SevenNet-0 (machine-learned potential) predicts that a 2D slab of ordered InTe0.5Se0.5 (-3% biaxial strain in its plane) has a strain energy per atom of 12.22 meV/atom and an avg. in-plane σ2D (tension > 0) of -1.686 N/m.
DFT (PBEsol) predicts that O'3-NaNiO2 (space group C2/m) has a magnetic moment of 0.25 μ_B/atom.